With HSE06, we obtain for a Fe atom occupying an Al lattice site in α-Al2O3 in R-3c (charge +1, spin 1, about C1 symmetry, nucleus: O with 1 Fe at 1.87 Å and 3 Al at 1.88 to 2.03 Å, 1.87 Å from the atom with the most spin, the lower in isotropic coupling's size of 2 such) an oxygen-17 hyperfine interaction tensor eigenvalue closest to zero of -2.93 MHz, a ¹⁷O A-tensor eigenvalue of intermediate magnitude of -7.55 MHz, a ¹⁷O principal hyperfine coupling constant (largest in magnitude) of 9.01 MHz and a core contribution to the ¹⁷O Fermi contact term of -0.16 MHz.

Calculations on Cu on Hf's site in HfZrO4 in Pc (polar orthorhombic phase, Hf and Zr in alternate (001) planes, charge +2, spin 3/2, about C1 symmetry, nucleus: O with 2 Zr at 2.09 Å, 1 O at 2.19 Å and 1 Hf at 2.65 Å, 3.56 Å from the atom with the most spin) with HSE06 (remark: a lower, rearranged state exists) yield an oxygen-17 hyperfine interaction tensor eigenvalue closest to zero of 18.2 MHz, a ¹⁷O A-tensor eigenvalue of intermediate magnitude of 18.8 MHz, a ¹⁷O principal hyperfine coupling constant (largest in magnitude) of -81.5 MHz and a core contribution to the ¹⁷O Fermi contact term of 28.8 MHz.

Calculations on Pt on Si's site in α-quartz SiO2 in P3221 (charge +1, spin 1/2, about C2 symmetry, nucleus: O with 1 Si at 1.68 Å and 1 Pt at 1.83 Å, 1.83 Å from the atom with the most spin, mean of 2 alike) with HSE06 (remark: the ground state is unsure) yield an oxygen-17 hyperfine interaction tensor eigenvalue closest to zero of 13.1 MHz, a ¹⁷O A-tensor eigenvalue of intermediate magnitude of 36.2 MHz, a ¹⁷O principal hyperfine coupling constant (largest in magnitude) of -43.4 MHz and a core contribution to the ¹⁷O Fermi contact term of 8.38 MHz.

With HSE06, we obtain for a pair made of a Sn atom occupying a Hf lattice site and a H interstitial defect in monoclinic HfO2 in P2_1/c (charge 0, spin 1/2, about C1 symmetry, nucleus: O with 2 Hf at 2.02 to 2.10 Å and 1 Sn at 2.05 Å, 2.05 Å from the atom with the most spin) (remark: this charge is never the stable one) an oxygen-17 hyperfine interaction tensor eigenvalue closest to zero of -59.9 MHz, a ¹⁷O A-tensor eigenvalue of intermediate magnitude of -60.1 MHz, a ¹⁷O principal hyperfine coupling constant (largest in magnitude) of -92.3 MHz and a core contribution to the ¹⁷O Fermi contact term of 7.91 MHz.

With HSE06, we obtain for a pair made of an Al atom occupying a Zn lattice site and a Zn vacancy defect in O1 Zn1 (charge +1, spin 1, about Cs symmetry, nucleus: O with 3 Zn at 1.89 to 1.91 Å, 3.47 Å from the atom with the most spin) an oxygen-17 hyperfine interaction tensor eigenvalue closest to zero of -0.43 MHz, a ¹⁷O A-tensor eigenvalue of intermediate magnitude of -1.33 MHz, a ¹⁷O principal hyperfine coupling constant (largest in magnitude) of -12.0 MHz and a core contribution to the ¹⁷O Fermi contact term of 3.49 MHz.

Calculations on N on Si's site next to interstitial O in diamond cubic Si in Fd-3m (charge 0, spin 1/2, about C1 symmetry, nucleus: O with 2 Si at 1.62 to 1.64 Å, part of the defect, 3.65 Å from the atom with the most spin) with HSE06 yield an oxygen-17 hyperfine interaction tensor eigenvalue closest to zero of -1.22 MHz, a ¹⁷O A-tensor eigenvalue of intermediate magnitude of -1.39 MHz, a ¹⁷O principal hyperfine coupling constant (largest in magnitude) of -3.51 MHz and a core contribution to the ¹⁷O Fermi contact term of 0.46 MHz.

Calculations on a P atom occupying a Si lattice site in Hf1 O4 Si1 in I4_1/amd (charge -2, spin 1/2, about C1 symmetry, nucleus: O with 1 Si at 1.67 Å and 2 Hf at 2.10 to 2.12 Å, 2.72 Å from the atom with the most spin) with HSE06 (remark: this charge is never the stable one) yield an oxygen-17 hyperfine interaction tensor eigenvalue closest to zero of -15.4 MHz, a ¹⁷O A-tensor eigenvalue of intermediate magnitude of -15.6 MHz, a ¹⁷O principal hyperfine coupling constant (largest in magnitude) of -21.4 MHz and a core contribution to the ¹⁷O Fermi contact term of 1.12 MHz.

With HSE06, we obtain for Zn on Si's site in Si2N2O in Cmc21 (charge -1, spin 1/2, about C1 symmetry, nucleus: O with 2 Si at 1.62 to 1.63 Å, 2.71 Å from the atom with the most spin) an oxygen-17 hyperfine interaction tensor eigenvalue closest to zero of -0.07 MHz, a ¹⁷O A-tensor eigenvalue of intermediate magnitude of -0.19 MHz, a ¹⁷O principal hyperfine coupling constant (largest in magnitude) of -13.2 MHz and a core contribution to the ¹⁷O Fermi contact term of 3.32 MHz.

Calculations on interstitial H next to interstitial H in MgO in Fm-3m (charge +1, spin 1/2, about D2h symmetry, nucleus: O with 6 Mg at 2.07 to 2.16 Å, 3.07 Å from the atom with the most spin, mean of 4 alike) with HSE06 (remark: this charge is never the stable one) yield an oxygen-17 hyperfine interaction tensor eigenvalue closest to zero of -10.4 MHz, a ¹⁷O A-tensor eigenvalue of intermediate magnitude of -10.4 MHz, a ¹⁷O principal hyperfine coupling constant (largest in magnitude) of -17.7 MHz and a core contribution to the ¹⁷O Fermi contact term of 1.56 MHz.

Calculations on Os on Ga's site in InGaZnO4 in P2/m (Ga and Zn ordered in rows, charge +3, spin 1, about Cs symmetry, nucleus: O with 1 Os at 1.89 Å and 3 In at 2.30 to 2.39 Å, 1.89 Å from the atom with the most spin) with HSE06 yield an oxygen-17 hyperfine interaction tensor eigenvalue closest to zero of 8.78 MHz, a ¹⁷O A-tensor eigenvalue of intermediate magnitude of -13.0 MHz, a ¹⁷O principal hyperfine coupling constant (largest in magnitude) of -14.8 MHz and a core contribution to the ¹⁷O Fermi contact term of 11.2 MHz.

With HSE06, we obtain for an O vacancy defect in monoclinic ZrO2 in P2_1/c (charge -1, spin 1/2, on the O site with 4 Zr at a mean 2.21 Å, about C1 symmetry, nucleus: O with 4 Zr at 2.13 to 2.30 Å, 3.94 Å from the atom with the most spin) an oxygen-17 hyperfine interaction tensor eigenvalue closest to zero of 1.08 MHz, a ¹⁷O A-tensor eigenvalue of intermediate magnitude of 1.28 MHz, a ¹⁷O principal hyperfine coupling constant (largest in magnitude) of -9.27 MHz and a core contribution to the ¹⁷O Fermi contact term of 2.05 MHz.

With HSE06, we obtain for a pair made of a C atom occupying an O lattice site and an O vacancy defect in bixbyite In2O3 (charge +1, spin 1/2, about C1 symmetry, nucleus: O with 4 In at 2.15 to 2.30 Å, 2.95 Å from the atom with the most spin) (remark: this charge is never the stable one) an oxygen-17 hyperfine interaction tensor eigenvalue closest to zero of -16.5 MHz, a ¹⁷O A-tensor eigenvalue of intermediate magnitude of -17.5 MHz, a ¹⁷O principal hyperfine coupling constant (largest in magnitude) of -42.5 MHz and a core contribution to the ¹⁷O Fermi contact term of 6.50 MHz.